Ca3Cu6Sn5 (Immm) / r2SCAN / resistivity times mean free path along worst axis: 24.1 ×10⁻¹⁶ Ω m²
Pd5PtAl2 (Pbam) / r2SCAN / electrons per atom (filled shells, Pd 4d): 9.3 / band centre from the Fermi level (filled shells, Pd 4d): -2.91 eV / electrons per atom (filled shells, Pt 5d): 9.0 / band centre from the Fermi level (filled shells, Pt 5d): -3.21 eV / electrons per atom (filled shells, Al 3p): 1.9 / band centre from the Fermi level (filled shells, Al 3p): -4.10 eV
SnTaNbO6 (Cm) / r2SCAN / volume: 14.9 Å³ per atom
Ca2MgMoO6 (P21/c) / r2SCAN / quadrupole coupling size (Mg): 1.37 MHz / highest NQR line (Mg): 0.406 MHz / field gradient Vzz (Mo): -1.48 ×10²¹ V/m² / field gradient's asymmetry (Mo): 0.36 / quadrupole coupling size (Mo): 0.786 MHz / highest NQR line (Mo): 0.230 MHz